Q: What does r²SCAN give for the (10-12) facet of trigonal NiPtIrO6 in #163 (top layer a half layer of O, then 2 O, a half layer of O and PtIr)?
A: The γ_surf is 1.23 J/m^2.

Task: estimate the r²SCAN result for the (101) surface of BaSO4 in Pnma (ending in Ba over 2 O).
Answer: γ_surf 0.53 J/m^2

Task: estimate the r²SCAN result for the (001) facet of orthorhombic Ti3RuO8 in #71 (top layer 2 O, then Ti3RuO4).
Answer: γ_surf 0.72 J/m^2

Task: estimate the r2SCAN+U result for the (211) surface of SrMnO3 in Pm-3m (ending in half a plane of O over SrMnO).
Answer: γ_surf 1.32 J/m^2

Task: estimate the r²SCAN result for the (11-22) facet of hexagonal Sc5Ga3 in #193 (top layer Ga, then 2 Sc).
Answer: γ_surf 1.27 J/m^2

Task: estimate the r²SCAN result for the (20-21) surface of NiAs-type NiBi in P63/mmc (ending in half a plane of Ni over Bi).
Answer: γ_surf 0.64 J/m^2

Task: estimate the r2SCAN+rVV10 result for the (110) facet of Ruddlesden-Popper Rb2CdCl4 (top layer a half layer of Cl, then Rb2CdCl2).
Answer: γ_surf 0.28 J/m^2

Q: What does r2SCAN+rVV10 give for the (110) facet of pyrite-type MgTe2 in #205 (top layer Te, then Mg2Te2)?
A: The γ_surf is 0.62 J/m^2.

Q: What does r²SCAN give for the (111) facet of tetragonal ScFeC2 in #129 (top layer C, then ScC)?
A: The γ_surf is 1.59 J/m^2.

Q: What does r²SCAN give for the (10-10) facet of hexagonal Mg3Ir in #185 (top layer Mg, then MgIr, Mg and Mg3Ir)?
A: The γ_surf is 1.18 J/m^2.

Task: estimate the r2SCAN+rVV10 result for the (40-1) surface of SrSe2F10 in C2/c (ending in half a plane of F over SeF, F, F, half a plane of F, Sr, 2 F, F, F, SeF, SeF, F, F, 2 F and Sr).
Answer: γ_surf 0.25 J/m^2

Q: What does r²SCAN give for the (100) facet of orthorhombic Ga in #64 (top layer Ga, then Ga)?
A: The γ_surf is 0.60 J/m^2.
When Ga (Cmce) is measured, the mean surface energy is 0.77 J/m² (293 K).

Q: What does r²SCAN give for the (01-12) surface of delafossite CuInO2 in R-3m (ending in O over CuIn)?
A: The γ_surf is 0.80 J/m^2.

Q: What does r2SCAN+rVV10 give for the (100) facet of tetragonal NbTe4 in #130 (top layer 2 Te, then Te)?
A: The γ_surf is 0.34 J/m^2.

Q: What does r²SCAN give for the (010) facet of monoclinic LaCoC2 in #9 (top layer C, then LaCoC)?
A: The γ_surf is 1.35 J/m^2.

Q: What does r2SCAN+rVV10 give for the (010) surface of Ba2LaGeSe5 in Cmc21 (ending in Se over Se)?
A: The γ_surf is 0.50 J/m^2.

Task: estimate the r2SCAN+U result for the (11-20) surface of Sr3NiPtO6 in R-3c (ending in 2 Sr over 2 O).
Answer: γ_surf 1.07 J/m^2

Task: estimate the r²SCAN result for the (0001) facet of hexagonal Zr5Pb3O in #193 (top layer a half layer of Zr2O, then Zr3Pb3).
Answer: γ_surf 1.14 J/m^2

Task: estimate the r²SCAN result for the (001) facet of tetragonal SrAu2Si2 in #139 (top layer a half layer of Sr, then Si).
Answer: γ_surf 1.28 J/m^2

Task: estimate the r²SCAN result for the (10-10) facet of hexagonal Li8SiO6 in #185 (top layer Li, then LiO).
Answer: γ_surf 0.88 J/m^2

Q: What does r²SCAN give for the (001) surface of BaY2CuO5 in Pnma (ending in Ba over O)?
A: The γ_surf is 1.22 J/m^2.

Task: estimate the r²SCAN result for the (103) facet of tetragonal Ba3Ru2O7 in #139 (top layer a half layer of O, then Ba).
Answer: γ_surf 1.26 J/m^2

Q: What does r²SCAN give for the (10-10) facet of trigonal Li9Al4Sn5 in #164 (top layer Li3AlSn2, then Li3Al2Sn)?
A: The γ_surf is 0.52 J/m^2.

Q: What does r²SCAN give for the (210) facet of antiperovskite Ca3GeN (top layer a half layer of Ca2N, then CaGe)?
A: The γ_surf is 1.00 J/m^2.

Q: What does r²SCAN give for the (010) facet of monoclinic RhSiTe in #14 (top layer Si, then Te)?
A: The γ_surf is 1.20 J/m^2.

Q: What does r²SCAN give for the (013) surface of MnPd2 in Pnma (ending in MnPd2 over MnPd2)?
A: The γ_surf is 1.57 J/m^2.

Q: What does r²SCAN give for the (110) surface of DyAlO3 in Pnma (ending in O over half a plane of O and Dy)?
A: The γ_surf is 2.03 J/m^2.

Task: estimate the r²SCAN result for the (0001) surface of Li8PtO6 in R-3 (ending in 3 Li over 3 O).
Answer: γ_surf 0.54 J/m^2

Q: What does r²SCAN give for the (010) facet of orthorhombic Y3Si2O8Cl in #62 (top layer a half layer of YCl, then O)?
A: The γ_surf is 1.08 J/m^2.

Q: What does r²SCAN give for the (10-14) facet of NASICON-type AgTi2(PO4)3 (top layer O, then TiO)?
A: The γ_surf is 0.84 J/m^2.

Task: estimate the r²SCAN result for the (10-11) facet of hexagonal ZrMn6Sn6 in #191 (top layer 2 Sn, then 3 Mn).
Answer: γ_surf 0.96 J/m^2

Q: What does r²SCAN give for the (100) facet of orthorhombic VNiGe in #62 (top layer V, then Ni)?
A: The γ_surf is 2.10 J/m^2.